DFT results

At the PW6B95-D3(BJ)//ωB97X-D3(BJ) level, NbBr5 + SiH2Cl2 → NbHBr4 + SiHBrCl2 (gas-phase ligand exchange) (remark: not checked against measurements) shows a molar reaction enthalpy Δ_rH at T = 298 K of 15.2 kJ mol⁻¹.